Computed values

formula & space group & method & density ρ [g/cc] & ΔE vs. competing phases [meV atom⁻¹] & cohesion energy [eV atom⁻¹] & density of states at the Fermi level [per eV per atom] & experimental value \\
\hline
NbS2 & R3m & GGA-PBE & 3.92 & 1 & 5.43 & 0.95 & density 4.4 g/cm³ (rhombohedral, 298 K); NbS2 (phase not stated): cohesive energy 5.68 eV per atom \\